Calculated properties

formula, symmetry, functional, bulk modulus [GPa], measured
SrTm2UO7, Cmcm, r2SCAN, 135, -
orthorhombic Ga3As2SCl, "Pmn21, no. 31", vdW-DF3-opt2, 31, -
rhombohedral LiGeBr3, "R3c, no. 161", r2SCAN+rVV10, 13, -
tetragonal Sn2PoTe, "P4/mmm, no. 123", r2SCAN, 43, -
LiNi2Ga3, P6/mmm, r2SCAN, 96, -
tetragonal Yb2AlGe2, "P4/mbm, no. 127", r2SCAN, 70, -
rutile manganous fluoride, -, r2SCAN+U, 94, "bulk modulus 89.44 GPa (rutile, 293 K, adiabatic, Hill average of single-crystal constants, pulse ultrasonic)"
cubic Ra2YBiO6, "Fm-3m, no. 225", r2SCAN, 125, -
trigonal LiYCu2As2, "P-3m1, no. 164", r2SCAN, 84, -
LiSnBr3, R3c, r2SCAN+rVV10, 16, -
orthorhombic Gd2Co3B6, "Cmmm, no. 65", r2SCAN, 195, -
rhombohedral Al8C3N4, "R-3m, no. 166", r2SCAN, 184, -